Simulation summary

LaCo2GeP (I4mm); DFT (r2SCAN); formation energy per atom -0.79 eV per atom
CoTa (Cmcm); DFT (r2SCAN); formation energy per atom -0.15 eV per atom
Au2BaAs2 (P21/m); PET-OMat-S (machine-learned potential); formation energy per atom -0.56 eV per atom
SnGe5Pb2 (Cmm2); PET-OMAD-S (machine-learned potential); formation energy per atom 0.18 eV per atom
Z-phase CrTaN; DFT (LDA); formation energy per atom -1.04 eV per atom
CuCoMn2Y2Ge4 (C222); DFT (PBEsol); formation energy per atom -0.53 eV per atom
LiRb3I8 (Cm); vdW-DF3-opt2; formation energy per atom -1.25 eV per atom
BaPd2Au4 (I4/mmm); PET-MAD-S 1.6 (machine-learned potential); formation energy per atom -0.39 eV per atom
Ga2NiCo (P4/mmm); OFR2; formation energy per atom -0.32 eV per atom
Mg2Zn3S3Te2 (R3m); AM05; formation energy per atom -0.75 eV per atom
AuNaTe (F-43m); AM05; formation energy per atom -0.28 eV per atom
Ca4MgTe2S3 (Imm2); revTPSS (remark: doubtful: it includes the strain energy of another functional's geometry); formation energy per atom -1.82 eV per atom